Simulation summary

GeSi3C3Sn [P3m1], at 3 GPa by rev-vdW-DF2 -> density of states within about 0.4 eV of the Fermi energy 0.158 states/eV per atom